Simulation summary

orthorhombic FeCoB (Ima2), (010) surface plane, 7.5 Å film
functional: PBEsol
work function: 3.97 eV

orthorhombic TiTaSi4 (F222), (110) surface plane, 8.3 Å film
functional: PBEsol
work function: 4.28 eV

tetragonal Nb5CN4 (I4/m), (110) surface plane, 19.7 Å film
functional: PBE
work function: 3.27 eV

rocksalt InN (Fm-3m), (001) surface plane, 7.1 Å film
functional: PBE
work function: 4.28 eV

rhombohedral PtAu (R-3m), (10-10) surface plane, 4.1 Å film
functional: PBEsol
work function: 5.65 eV

monoclinic WMoReS6 (Cm), 2D form, 2 layers
functional: optB88-vdW
work function: 4.46 eV

IrAsI, 2D form
functional: PBEsol
remark: doubtful
work function: 4.69 eV

orthorhombic In (Cmce), (001) surface plane, 12.6 Å film
functional: PBEsol
work function: 4.04 eV
measured: In (I4/mmm): work function = 4.09 eV (polycrystal, photoelectric effect)

Th2Al (I4/mcm), (101) surface, 6.7 Å film
functional: r2SCAN+SOC
work function: 3.17 eV

tetragonal HfZrCN (P4/mmm), (110) surface plane, 4.6 Å film
functional: PBE
work function: 2.58 eV

TiSi (Cmmm), (010) surface, 12.6 Å film
functional: PBEsol
work function: 3.41 eV

monoclinic Co4HfZrSi4 (C2/m), (010) surface plane, 3.7 Å film
functional: PBE
work function: 4.66 eV

orthorhombic Zr2PtNi (Amm2), (010) surface plane, 5.1 Å film
functional: PBEsol
work function: 3.93 eV

hcp Ag, (0001) surface plane, 12.1 Å film
functional: PBE
work function: 4.43 eV
measured: Ag (Fm-3m): work function = 4.3 eV (approximate)

TiVGe4 (F222), (110) surface, 4.3 Å film
functional: rSCAN
work function: 4.62 eV

tetragonal Zr2Si (I4/mcm), (101) surface plane, 10.3 Å film
functional: RPBE
work function: 2.77 eV

CuNi3Sn2, (001)-cut slab, about 13 Å thick ({001} on the underlying tetragonal axes)
functional: PBEsol+SOC
work function: 4.53 eV

NbWTe4, sheet
functional: HSE03
remark: doubtful: this k-mesh is coarse for a metal
work function: 5.13 eV

YS, (001) film, about 11 Å thick
functional: LDA
work function: 2.72 eV

orthorhombic TiVSi4 (Amm2), (010) surface plane, 6.9 Å film
functional: PBEsol
work function: 4.56 eV

hexagonal HfZrN2 (P-6m2), (11-20) surface plane, 6.2 Å film
functional: LDA
work function: 4.02 eV

1T-PtSe2 (P-3m1), 2D form, 5 layers
functional: optB88-vdW
work function: 4.99 eV

Zr3Cd, (111)-cut slab, about 8 Å thick, with Al for the outermost Cd
functional: PBEsol
work function: 4.04 eV

orthorhombic TaWO4 (Cmmm), (010) surface plane, 10.6 Å film
functional: PBEsol
work function: 4.60 eV